DFT results

Crystal; Symmetry; Functional; Volume [Å³ per atom]
Al2PAs; P-4m2; GFN1-xTB (tight binding); 21